Computed values

| compound | case | functional | remark | result |
|---|---|---|---|---|
| fluorinated bixbyite In2O3(111), with 10.1 F per nm² | recoil ejection of F from the surface, topmost F, bonded to 1 surface In atom, initial velocity along the outward normal, 1.78 nm² supercell, T = 0 K | r²SCAN | not checked against measurements | frozen-atom removal energy (to take neutral F far away with every atom frozen) 4.31 eV |
| β-Si<sub>3</sub>N<sub>4</sub> (0001) face with 6.0 F/nm² plus 6.0 NH/nm² | recoil ejection of NH from the surface, kick 25° from the outward normal at a random open azimuth to the group NH as a whole, which has 2 N-Si bonds to the surface and whose N lies 1.32 Å below the highest atom, 1.50 nm² cell at 0 K | r²SCAN | not checked against measurements | frozen-atom removal energy (to take neutral NH far away with every atom frozen) 7.62 eV |
| bare bixbyite Y2O3(111) | recoil ejection of O from the surface, kick along the outward normal to the O atom, which has 3 O-Y bonds to the surface and is outermost, 1.94 nm² cell at 0 K | r2SCAN+rVV10 on r2SCAN geometries | not checked against measurements | frozen-atom removal energy (to take neutral O far away with every atom frozen) 9.62 eV |
| S-substituted monoclinic HfO<sub>2</sub>(-111) (6.9 S/nm² on O sites, starting from the bare surface) | recoil ejection of Hf from the surface, primary knock-on atom Hf, 1.21 Å deeper than the outermost atom, 5 Hf–S bonds to the slab, directed along the normal toward vacuum, 1.31 nm² cell, 0 K | HSE06 on r2SCAN geometries | not checked against measurements | frozen-atom removal energy (to take neutral Hf far away with every atom frozen) 16.41 eV |
| clean Mo(100) surface after addition of 2.5 N/nm² | recoil ejection of Mo from the surface, outward normal recoil of Mo (9 Mo-Mo, 2 Mo-N surface bonds, depth 0.47 Å below the top atom), cell area 0.79 nm², 0 K | PBEsol on r2SCAN geometries | the same calculation in r2SCAN missed its lab check on differences between elements' cohesive energies | frozen-atom removal energy (to take neutral Mo far away with every atom frozen) 8.48 eV |
| clean Si(100)-p(2×2) buckled-dimer surface after addition of 3.4 HCl per nm² | recoil ejection of H from the surface, PKA: H with 1 H–Si bond to the surface, depth from topmost atom: 0.52 Å, direction: outward normal, cell: 1.18 nm², temperature: 0 K | r2SCAN+rVV10 on r2SCAN geometries | the same calculation in r2SCAN missed its lab check on differences between elements' cohesive energies | frozen-atom removal energy (to take neutral H far away with every atom frozen) 3.53 eV |
| initially bare Al(111), then modified (added Cl: 14.5 per nm²) | recoil ejection of Al2Cl6 from the surface, kick along the outward normal to the group Al2Cl6 as a whole, which has 1 Al-Cl bond to the surface and whose Al lies 1.21 Å below the highest atom, 0.83 nm² cell at 0 K | r²SCAN | this method missed its lab check on differences between elements' cohesive energies | frozen-atom removal energy (to take neutral Al2Cl6 far away with every atom frozen) 2.62 eV |
| hydrogen-terminated Si<sub>0.5</sub>Ge<sub>0.5</sub> (100)-(2×1) with singly capped dimer atoms, modified by adding 3.3 × 10¹⁴ cm⁻² of HCl | recoil ejection of Cl from the surface, topmost Cl, bonded to 1 surface Si atom, initial velocity along the outward normal, 1.22 nm² supercell, T = 0 K | HSE06 on r2SCAN geometries | not checked against measurements | frozen-atom removal energy (to take neutral Cl far away with every atom frozen) 4.44 eV |
| surface of amorphous InGaZnO<sub>4</sub>, initially bare, with 6.0 HCl per nm² added | recoil ejection of H2O from the surface, T = 0 K, supercell area 1.16 nm², outward normal recoil of the whole H<sub>2</sub>O species, with its O atom 1.87 Å deeper than the topmost atom and 1 O–Ga bond to the surface | RPBE on r2SCAN geometries | not checked against measurements; a learned potential made the glass | frozen-atom removal energy (to take neutral H2O far away with every atom frozen) 1.87 eV |
| clean Ge(100)-p(2×2) buckled-dimer surface after addition of 0.8 HBr per nm² | recoil ejection of Br from the surface, topmost Br, bonded to 1 surface Ge atom, initial velocity along the outward normal, 1.28 nm² supercell, T = 0 K | PBEsol on r2SCAN geometries | the same calculation in r2SCAN missed its lab check on differences between elements' cohesive energies | frozen-atom removal energy (to take neutral Br far away with every atom frozen) 3.47 eV |
| pristine (110) facet of In<sub>0.5</sub>Ga<sub>0.5</sub>As | recoil ejection of As from the surface, kick 25° from the outward normal at a random open azimuth to the As atom, which has 2 As-In and 1 As-Ga bonds to the surface and is outermost, 1.46 nm² cell at 0 K | PBEsol on r2SCAN geometries | not checked against measurements | frozen-atom removal energy (to take neutral As far away with every atom frozen) 5.47 eV |
| (0001) surface of α-quartz SiO<sub>2</sub>, originally bare and siloxane-terminated, then dosed with 0.7 HCl per nm² | recoil ejection of SiCl from the surface, SiCl launched as a whole along the outward normal, its Si having 3 bonds to surface O and lying 1.94 Å below the outermost atom, 1.44 nm² surface cell, T = 0 K | PBEsol on r2SCAN geometries | not checked against measurements | frozen-atom removal energy (to take neutral SiCl far away with every atom frozen) 15.80 eV |
| pristine TiN(100) after an uptake of 22.4 O atoms nm⁻² | recoil ejection of Ti from the surface, primary knock-on atom Ti, 2.15 Å deeper than the outermost atom, 5 Ti–O bonds to the slab, directed along the normal toward vacuum, 0.71 nm² cell, 0 K | r²SCAN | not checked against measurements; the free atom's calculated spin isn't the real one's | frozen-atom removal energy (to take neutral Ti far away with every atom frozen) 14.54 eV |
| clean Ag(100) | recoil ejection of Ag from the surface, out-of-plane outward kick to the highest-lying Ag, surface bonds 8 Ag-Ag, 1.33 nm² cell, T 0 K | RPBE on r2SCAN geometries | the same calculation in r2SCAN missed its lab check on differences between elements' cohesive energies | frozen-atom removal energy (to take neutral Ag far away with every atom frozen) 2.27 eV |
| clean Ru(10-10) surface after addition of 8.7 O/nm² | recoil ejection of O from the surface, O recoil perpendicular to and away from the surface, outermost site, 3 O–Ru surface bonds, cell area 0.92 nm², 0 K | RPBE on r2SCAN geometries | the same calculation in r2SCAN missed its lab check on differences between elements' cohesive energies | frozen-atom removal energy (to take neutral O far away with every atom frozen) 5.06 eV |
| fluorinated wurtzite ZnO(0001), with 5.6 bridging F per nm² | recoil ejection of ZnF from the surface, outward-normal kick to the whole ZnF group incl. shared ligands, 3 Zn-O, 1 Zn-F and 2 F-Zn bonds to the surface, Zn 1.10 Å below the highest atom, 1.08 nm² cell, 0 K | HSE06 on r2SCAN geometries | not checked against measurements | frozen-atom removal energy (to take neutral ZnF far away with every atom frozen) 8.56 eV |